Calculated properties

Task: estimate the HSE06 result for a Ga monovacancy (V(Ga)) in β-gallium(III) oxide (on the Ga site with 4 O neighbours at a mean 1.84 Å, net spin 2 μB at charge +1 and 1 μB at charge 0) (remark: the same atoms are lower as another defect; one charge is never the lowest (negative U); the host also self-traps holes; such energies were too low in their lab check).
Answer: vertical photoluminescence energy for hole capture at charge 0 0.39 eV and vertical valence-band-to-defect transition energy, initial charge +1 3.07 eV

Q: What does r²SCAN give for a Ru-for-Hf substitution (Ru(Hf)) in m-hafnia (net spin 3 μB at charge +1 and 2 μB at charge 0) (remark: the host also self-traps holes; such energies were too low in their lab check)?
A: The vertical photoluminescence energy for hole capture at charge 0 is 0.67 eV and the vertical valence-band-to-defect transition energy, initial charge +1 is 2.10 eV.

Task: estimate the HISS result for Ir at an interstitial site (Ir(i)) in β-silicon nitride (net spin 0 μB at charge +3 and 1 μB at charge +2) (remark: such values missed their lab check).
Answer: classical (Franck-Condon) emission energy for radiative electron capture at charge +3 4.52 eV and vertical valence-band-to-defect transition energy, initial charge +3 2.11 eV

Q: What does HSE06 give for a Ca-for-Al substitution (Ca(Al)) in α-aluminum oxide (R-3c) (net spin 3 μB at charge +2 and 2 μB at charge +1) (remark: the spin is unsure; such energies were too low in their lab check)?
A: The classical (Franck-Condon) emission energy for radiative electron capture at charge +2 is 6.36 eV and the vertical valence-band-to-defect transition energy, initial charge +2 is 1.76 eV.

Q: What does r²SCAN give for Au at an interstitial site (Au(i)) in alpha-quartz silicon dioxide (P3221) (net spin 1 μB at charge 0 and 0 μB at charge -1, in a metastable form at charge 0) (remark: one charge is never the lowest (negative U); such energies were too low in their lab check)?
A: The classical (Franck-Condon) emission energy for radiative electron capture at charge 0 is 3.29 eV, the vertical defect-to-conduction-band transition energy, initial charge -1 is 5.11 eV, the vertical photoluminescence energy for hole capture at charge -1 is 1.50 eV and the vertical valence-band-to-defect transition energy, initial charge 0 is 3.32 eV.

Task: estimate the HISS result for Pt at an interstitial site (Pt(i)) in wurtzite gallium(III) nitride (P63mc) (net spin 0 μB at charge +2 and 1 μB at charge +1) (remark: such values missed their lab check).
Answer: classical (Franck-Condon) emission energy for radiative electron capture at charge +2 2.26 eV and vertical valence-band-to-defect transition energy, initial charge +2 1.80 eV

Q: What does r²SCAN give for a Se–Sb defect pair (Se(Si)–Sb(Si)) in diamond cubic silicon (net spin 0 μB at charge +1 and 1 μB at charge 0) (remark: it has rearranged away from the named sites; depends on the cell's size; such energies were too low in their lab check)?
A: The classical (Franck-Condon) emission energy for radiative electron capture at charge +1 is 0.06 eV, the vertical defect-to-conduction-band transition energy, initial charge 0 is 0.13 eV, the vertical photoluminescence energy for hole capture at charge 0 is 0.64 eV and the vertical valence-band-to-defect transition energy, initial charge +1 is 0.71 eV.

Q: What does HISS give for a silicon–carbon divacancy (V(Si)–V(C)) in 4H-silicon carbide (on the quasi-cubic site of C and the quasi-cubic site of Si, net spin 1 μB at charge -1 and 0 μB at charge -2, in a metastable form at charge -2) (remark: such values missed their lab check)?
A: The classical (Franck-Condon) emission energy for radiative electron capture at charge -1 is 0.50 eV, the vertical defect-to-conduction-band transition energy, initial charge -2 is 1.37 eV, the vertical photoluminescence energy for hole capture at charge -2 is 2.31 eV and the vertical valence-band-to-defect transition energy, initial charge -1 is 3.18 eV.

Task: estimate the r²SCAN result for a Pt-for-Hf substitution (Pt(Hf)) in ordered Hf0.5Zr0.5O2 (Pc) (net spin 1 μB at charge -1 and 0 μB at charge -2, in a metastable form at charge -2) (remark: the host also self-traps holes; such energies were too low in their lab check).
Answer: vertical photoluminescence energy for hole capture at charge -2 1.08 eV and vertical valence-band-to-defect transition energy, initial charge -1 3.74 eV